DFT results

Task: estimate the PBE result for neutral interstitial H (H_i) in Au (27-atom supercell, elemental reference states) (remark: doubtful).
Answer: formation enthalpy 0.59 eV